Simulation summary

hafnium(IV) oxide [Pca2$_{1}$, No. 29], La$_\text{Hf}$, charge +1, spin 1, about C1 symmetry, nucleus: Hf with 7 O at 2.02 to 2.23 Å, 2.19 Å from the atom with the most spin
functional: HSE
remark: a lower, rearranged state exists; the defect's images may have set the spin's place; the electron may be partly the host's own
net spin on the atom (in its Voronoi cell): -0.019 electrons
net s spin on the atom (in its PAW sphere): -0.001 electrons
net p spin on the atom (in its PAW sphere): -0.001 electrons
net d spin on the atom (in its PAW sphere): -0.018 electrons

4H-carborundum, (Al$_\text{Si}$ + Sc$_\text{Si}$) complex, 4H polytype, charge -1, spin 1/2, on the hexagonal site of Si and the quasi-cubic site of Si, about Cs symmetry, nucleus: Si with 4 C at 1.83 to 1.88 Å, 1.83 Å from the atom with the most spin, mean of 2 alike
functional: HSE
net spin on the atom (in its Voronoi cell): 0.003 electrons
net s spin on the atom (in its PAW sphere): -0.003 electrons
net p spin on the atom (in its PAW sphere): -0.008 electrons
net d spin on the atom (in its PAW sphere): 0.010 electrons

elemental silicon, (S$_\text{Si}$ + F$_\text{i}$) complex, charge 0, spin 1/2, about Cs symmetry, nucleus: Si with 1 S at 2.31 Å and 3 Si at 2.33 to 2.36 Å, 3.96 Å from the atom with the most spin
functional: r2SCAN on HSE06 geometries
remark: probably depends on the cell's size; sensitive to the k-mesh
net spin on the atom (in its Voronoi cell): 0.060 electrons

monoclinic ZrO2 [P21/c], Nb on Zr's site next to a vacancy of O, charge 0, spin 1/2, on the O site with 4 Zr at a mean 2.21 Å, about C1 symmetry, nucleus: Zr with 6 O at 2.07 to 2.22 Å, 3.39 Å from the atom with the most spin
functional: HSE
net spin on the atom (in its Voronoi cell): -0.011 electrons
net s spin on the atom (in its PAW sphere): -0.002 electrons
net p spin on the atom (in its PAW sphere): -0.001 electrons
net d spin on the atom (in its PAW sphere): -0.003 electrons